| compound | space group | method | result |
|---|---|---|---|
| InAg$_3$Ba$_2$ | Cm, #8 | DFT (r2SCAN) | bulk modulus 34 GPa |
| La2InSn | Imma | DFT (r2SCAN) | volume 30.2 Å³ per atom |
| ordered TiI1.5Br1.5 | P-62m | r2SCAN+U+rVV10 | sizes of spin moments (with spin-orbit coupling, Ti) 0.83 μB |
| Y2InSn | P4/mmm | DFT (r2SCAN) | field gradient Vzz (Sn) -16.8 ×10²¹ V/m²; field gradient's asymmetry (Sn) 0.00 |
| Al$_3$Pt$_2$Y$_2$ | C2/m, #12 | DFT (r2SCAN) | resistivity times mean free path along worst axis 24.1 ×10⁻¹⁶ Ω m²; spin polarisation of current 11 % |
| Ti$_4$OS$_8$Cl$_6$ | C2/c, #15 | r2SCAN+rVV10 | formation energy -1.52 eV per atom |
| Rh$_4$WMg$_3$ | I4/mmm, #139 | DFT (r2SCAN) | unscreened plasma energy of free electrons 2.82 eV; least unscreened plasma energy over polarisations 2.61 eV; lowest plasmon 15.53 eV; sunlight absorbed by an opaque piece 43 %; daylight through a 10 nm film 20 %; width of hyperbolic range 0.00 eV |
| GaNb$_4$GeC$_2$ | P$\bar{6}$m2, #187 | DFT (r2SCAN) | quadrupole coupling size (Ge) 68.1 MHz; highest NQR line (Ge) 11.4 MHz; field gradient Vzz (C) -0.02 ×10²¹ V/m² |